GGA-PBE predicts that an Ag atom occupying a Pb lattice site (site 2 of 2) in trigonal CdPb4SnTe6 (P-3m1, no. 164) (1 in 12) has a lattice constant a of 4.541 Å, a lattice constant c of 22.32 Å, a mean distance from the doped site to its 6 nearest neighbours of 3.106 Å and a change in volume per atom of -1.919 %. r²SCAN predicts that an Ag atom occupying an Au lattice site in hexagonal AuScSi (P-6m2, no. 187) (1 in 8) has a lattice constant a of 4.229 Å, a lattice constant c of 6.868 Å, a mean distance from the doped site to its 3 nearest neighbours of 2.514 Å and a change in volume per atom of 0.129 %. GGA-PBEsol predicts that trigonal ordered Ta0.5Nb0.5C (P-3m1, no. 164) has a lattice constant a of 3.120 Å and a lattice constant c of 10.66 Å. GGA-PBEsol predicts that a Si atom occupying a Ga lattice site (site 1 of 4) in trigonal Ga2InN3 (P3m1, no. 156) (1 in 12) has a lattice constant a of 3.285 Å, a lattice constant c of 16.25 Å, a mean distance from the doped site to its 4 nearest neighbours of 1.807 Å and a change in volume per atom of -0.249 %. r²SCAN gives trigonal ordered Cd0.5Zn0.5Se (P3m1, no. 156) a lattice constant a of 4.155 Å and a lattice constant c of 6.885 Å. GGA-PBE predicts that triclinic Na4PtRuSb4 (P-1, no. 2) has a lattice constant a of 5.772 Å, a lattice constant b of 6.331 Å and a lattice constant c of 7.781 Å. GGA-PBEsol gives orthorhombic Al5Cu (Cmmm, no. 65) a lattice constant a of 3.945 Å, a lattice constant b of 11.76 Å, a lattice constant c of 3.939 Å, a density of 3.608 g/cm³, a mean distance to the nearest neighbour of 2.740 Å and a shortest distance between two atoms of 2.736 Å. GGA-PBEsol gives monoclinic ordered GaP0.2As0.8 (Cm, no. 8) a lattice constant a of 6.879 Å, a lattice constant b of 3.971 Å and a lattice constant c of 16.37 Å.